DFT results

Calculations on BeHgTe2 in P-4m2 with r2SCAN+rVV10 yield a Te-site field-gradient asymmetry parameter of 0.54. Calculations on Ga2Pt2PdLa in Cmmm with r2SCAN yield a La-site field-gradient asymmetry parameter of 0.59. With r2SCAN, we obtain for Sn3Pt12Fe in P4/mmm a Fe-site field-gradient asymmetry parameter of 0.13. With r2SCAN, we obtain for Pt2FeCa2 in Immm a Fe-site field-gradient asymmetry parameter of 0.16. Calculations on Ag2ZnZr2F14 in C2/m with r2SCAN yield a Zn-site field-gradient asymmetry parameter of 0.77. With r2SCAN, we obtain for Pd2Cu2Au in C2/m a Pd-site field-gradient asymmetry parameter of 0.41. With r2SCAN+rVV10, we obtain for IrBiF8 in P2_1/m a Bi-site field-gradient asymmetry parameter of 0.04, an Ir-site V_zz of 33.7 ×10²¹ V/m² and an Ir-site field-gradient asymmetry parameter of 0.03. With r2SCAN, we obtain for AgIr2La2 in Immm a La-site field-gradient asymmetry parameter of 0.45, an Ir-site V_zz of 28.4 ×10²¹ V/m² and an Ir-site field-gradient asymmetry parameter of 0.73. Calculations on Ag2MnAuCl8 in P-1 with r2SCAN+U yield an Ag-site field-gradient asymmetry parameter of 0.34, a Mn-site V_zz of 3.91 ×10²¹ V/m², a Mn NQCC (absolute value) of 31.2 MHz and a highest-frequency Mn NQR line of 8.98 MHz. Calculations on Li2HgHF6 in C2/m with r2SCAN yield a Li-site field-gradient asymmetry parameter of 0.46, a Hg-site V_zz of 13.4 ×10²¹ V/m² and a Hg-site field-gradient asymmetry parameter of 0.03. Calculations on IrRh2Sr2 in Immm with r2SCAN yield a Rh-site field-gradient asymmetry parameter of 0.32. With r2SCAN, we obtain for La3IrGa3Ge2 in P-62m a La-site field-gradient asymmetry parameter of 0.41, an Ir-site V_zz of 2.91 ×10²¹ V/m² and an Ir-site field-gradient asymmetry parameter of 0.00. Calculations on C7H9Cl4Hg2NO in P-1 with r2SCAN+rVV10 yield a N-site field-gradient asymmetry parameter of 0.23. With r2SCAN, we obtain for GaPtEu in Pnma a Eu-site field-gradient asymmetry parameter of 0.21, a Pt-site V_zz of 23.0 ×10²¹ V/m² and a Pt-site field-gradient asymmetry parameter of 0.04. Calculations on Au2Li2RbSb2 in R-3m with r2SCAN+rVV10 yield an Au-site field-gradient asymmetry parameter of 0.00, an Au NQCC (absolute value) of 311 MHz and a highest-frequency Au NQR line of 156 MHz. With r2SCAN, we obtain for CuIr5Mg2B2 in P4/mbm a Mg-site field-gradient asymmetry parameter of 0.01. With r2SCAN, we obtain for IrNi2Fe in Pmmn a Fe-site field-gradient asymmetry parameter of 0.49. Calculations on Pt8Co2Fe in C2/m with r2SCAN yield a Fe-site field-gradient asymmetry parameter of 0.40 and a Co-site field-gradient asymmetry parameter of 0.28. With r2SCAN, we obtain for In2IrRhLa6 in R-3 a La-site field-gradient asymmetry parameter of 0.59. Calculations on CrON in C2/m with r2SCAN yield a N-site field-gradient asymmetry parameter of 0.11. With r2SCAN, we obtain for Au3MgBa2As4 in P-4m2 a Mg-site field-gradient asymmetry parameter of 0.00. With r2SCAN, we obtain for Pt5RhMn2 in Pbam a Mn-site field-gradient asymmetry parameter of 0.64. With r2SCAN, we obtain for Pd2Pt6Ga in P42/mnm a Pd-site field-gradient asymmetry parameter of 0.55. Calculations on Ir5CoMg2B2 in P4/mbm with r2SCAN yield a B-site field-gradient asymmetry parameter of 0.01. Calculations on IrCu2AgCl8 in P-1 with r2SCAN+U yield an Ag-site field-gradient asymmetry parameter of 0.81 and a Cu-site field-gradient asymmetry parameter of 0.29. Calculations on Sn2Al3AuY3 in P-62m with r2SCAN yield an Y-site field-gradient asymmetry parameter of 0.82, an Au-site V_zz of -7.62 ×10²¹ V/m², an Au-site field-gradient asymmetry parameter of 0.00, an Au NQCC (absolute value) of 101 MHz and a highest-frequency Au NQR line of 50.4 MHz. Calculations on tin-119 Mössbauer spectra of SnGeSe2 in P2_1/m with r2SCAN+rVV10 yield a Sn-site field-gradient asymmetry parameter of 0.56. Calculations on Ga3Pt2La3 in P-62m with r2SCAN yield a La-site field-gradient asymmetry parameter of 0.22, a Pt-site V_zz of 30.9 ×10²¹ V/m² and a Pt-site field-gradient asymmetry parameter of 0.00. Calculations on CuHgI2 in P2/m with r2SCAN+rVV10 yield a Cu-site field-gradient asymmetry parameter of 0.30, a Hg-site V_zz of -32.2 ×10²¹ V/m² and a Hg-site field-gradient asymmetry parameter of 0.40. With r2SCAN, we obtain for IrMnSi in P-62m a Mn-site field-gradient asymmetry parameter of 0.49, an Ir-site V_zz of 9.21 ×10²¹ V/m² and an Ir-site field-gradient asymmetry parameter of 0.62. Calculations on Ba6AgAs in P-31c with r2SCAN yield a Ba-site field-gradient asymmetry parameter of 0.23, an Ag-site V_zz of -0.07 ×10²¹ V/m² and an Ag-site field-gradient asymmetry parameter of 0.00. With r2SCAN, we obtain for RuOF in P4_12_12 a Ru-site field-gradient asymmetry parameter of 0.44.